First-principles data

Task: estimate the HSE06 on r2SCAN geometries result for an O atom (bonded to 4 In; 3.43 Å from the defect) at an O vacancy (charge +2; the missing O was bonded to 3 In and 1 Ga; nearest metals Ga at 1.9 Å, In at 2.3 Å, In at 2.5 Å, In at 2.5 Å and In at 3.4 Å) in amorphous InGaO_x (In/Ga = 3/1) (remark: such values missed their lab check; a learned potential made the glass; includes a lasting rearrangement of the glass).
Answer: ¹⁷O quadrupole coupling C_Q (eQV_zz/h) 2.91 MHz